LAK on r2SCAN geometries predicts that the F-43m CdTe host with iodine incorporated at 1.56% of the tellurium lattice positions (2.3×10²⁰ cm⁻³) (neutral dopants in a periodic supercell, lattice constants fixed at the undoped r2SCAN+rVV10 values, without SOC) (remark: not checked against measurements) has a doped-to-undoped band velocity ratio at the Fermi surface, corrected for supercell band folding of 0.99, a Bloch character of the unfolded band at the Fermi energy of 98 %, a site-projected band weight on I (Fermi surface) of 1.0 % and a replaced-atom character of the undoped band at the Fermi surface of 0.9 %.